Calculated properties

In experiments on Mg3N2 (anti-bixbyite, Ia-3), the band gap is 2.8 eV.
Task: estimate the r²SCAN result for Mg3N2 (magnesium nitride) (P63/mmc, #194).
Answer: theoretical bandgap energy 1.94 eV

Q: What does HSE06 give for SrBO2(OH) (P21/c, #14)?
A: The theoretical bandgap energy is 6.23 eV.

Q: What does r²SCAN give for CsH2BrF8 (C2/m, #12)?
A: The theoretical bandgap energy is 4.02 eV.

Task: estimate the HSE06 result for Na2UTe2O10 (C2/m, #12).
Answer: theoretical bandgap energy 3.94 eV

Q: What does HSE06 give for RbCuMn2Cl8 (P-3)?
A: The theoretical bandgap energy is 0.76 eV.

Q: What does HSE06 give for Rb2AgSnBr5 (rubidium silver tin bromide) (Cmc21, #36)?
A: The theoretical bandgap energy is 3.05 eV.

Q: What does HSE06 give for CsRbZn2As2 (cesium rubidium zinc arsenide) (P-3m1, #164)?
A: The theoretical bandgap energy is 1.11 eV.

Q: What does HSE06 give for Cu2TeSe (R3m, #160)?
A: The theoretical bandgap energy is 0.00 eV.

Q: What does HSE06 give for PbPu(HF2)2F4 (C2/m)?
A: The theoretical bandgap energy is 3.27 eV.

Task: estimate the r²SCAN result for Pd8Si2Bi (C2/m).
Answer: theoretical bandgap energy 0.00 eV

Task: estimate the r²SCAN result for Ti4GeSb2 (I4/mcm).
Answer: theoretical bandgap energy 0.00 eV

Q: What does HSE06 give for Rb3NaAg2Sb2 (Pm)?
A: The theoretical bandgap energy is 1.49 eV.

Task: estimate the HSE06 result for Mn2NbV3O12 (manganese niobium vanadium oxide) (C2/m, #12).
Answer: theoretical bandgap energy 2.14 eV

Q: What does r²SCAN+rVV10 give for ZnBrCl (Cmc21, #36)?
A: The theoretical bandgap energy is 4.13 eV.

Task: estimate the r²SCAN result for ScAg2Au8 (C2/m).
Answer: theoretical bandgap energy 0.00 eV

Experimentally, GeTe (R3m) has an optical gap of 0.8 eV (crystalline, approximate absorption edge, probably Burstein-shifted above the true gap).
Q: What does HSE06 give for GeTe (Cmcm, #63)?
A: The theoretical bandgap energy is 0.50 eV.

Q: What does HSE06 give for RbNa3Cu2As2 (rubidium sodium copper arsenide) (Pm, #6)?
A: The theoretical bandgap energy is 1.07 eV.

Q: What does HSE06 give for CuFeCr4Se8 (copper iron chromium selenide) (F-43m, #216)?
A: The theoretical bandgap energy is 0.59 eV.

Q: What does HSE06 give for K2YbHgF6 (C2)?
A: The theoretical bandgap energy is 0.92 eV.

Q: What does HSE06 give for Na3Np2TcN6 (C2/m)?
A: The theoretical bandgap energy is 0.96 eV.

Task: estimate the HSE06 result for Rb2ThI5Cl (I4mm, #107).
Answer: theoretical bandgap energy 3.71 eV

Q: What does r²SCAN+rVV10 give for C14H16AuS6 (P-1)?
A: The theoretical bandgap energy is 0.00 eV.

Q: What does HSE06 give for RbTmTe4 (P4/nbm) (remark: 4f levels left out)?
A: The theoretical bandgap energy is 0.61 eV.

Task: estimate the HSE06 result for BaSrOTe (P4/nmm, #129).
Answer: theoretical bandgap energy 2.45 eV

Task: estimate the r²SCAN+rVV10 result for TaOBrCl2 (C2/m).
Answer: theoretical bandgap energy 3.07 eV

Q: What does r²SCAN give for PbLu2F8 (lead lutetium fluoride) (C2/m, #12)?
A: The theoretical bandgap energy is 6.14 eV.

Task: estimate the r²SCAN result for La2Ni15Al2 (R-3m).
Answer: theoretical bandgap energy 0.00 eV

Task: estimate the HSE06 result for Cm6HfO12 (R-3).
Answer: theoretical bandgap energy 0.00 eV

Experiment gives Ag2SnSe3 (phase not stated) a band gap of 0.81 eV (293 K, photoelectric gap, photoconductivity).
Q: What does HSE06 give for Ag2SnSe3 (silver tin selenide) (Fdd2, #43)?
A: The theoretical bandgap energy is 0.89 eV.

Q: What does HSE06 give for C10H14N8O4S2 (P21/c, #14)?
A: The theoretical bandgap energy is 4.99 eV.

Task: estimate the HSE06 result for K3AgGe4 (Pmmn).
Answer: theoretical bandgap energy 1.30 eV

Task: estimate the HSE06 result for AgPdTi2F11 (silver palladium titanium fluoride) (C2/m, #12).
Answer: theoretical bandgap energy 2.88 eV